Within r²SCAN, tetragonal Cu2InO4 in I4_1/a is found to have a magnetization M of 0.00 μB/atom.
Within r2SCAN+rVV10, OsBr2Cl6 in P21/c is found to have a magnetization M of 0.00 μB/atom.